First-principles data

DFT-PBEsol run on orthorhombic PdCs2Se2 in Immm, #71 finished: calculated Eg = 0.8 eV
hybrid DFT (HSE06) run on double perovskite NaCs2SbCl6 finished: formation enthalpy = -1.6 eV/atom
HSE06+D3 run on orthorhombic Sb2S2ICl in Pmc21, #26 finished: calculated minimum direct energy gap = 2.37 eV, density = 5.02 g/cm³, energy relative to the most stable decomposition products = 5 meV atom⁻¹
QSGW with the vertex run on rhombohedral TaLiN2 in R-3m, #166 finished: vertex-corrected QSGW band gap = 2.26 eV, lowest direct QP bandgap (QSGW incl. vertex correction) = 3.17 eV